{"compound": "ScHf6Zr", "space_group": "Amm2", "method": "r²SCAN", "mean atoms-in-molecules (AIM) basin volume for Sc [Å³]": 12.8, "mean atoms-in-molecules (AIM) basin volume for Hf [Å³]": 24.5, "mean atoms-in-molecules (AIM) basin volume for Zr [Å³]": 21.2}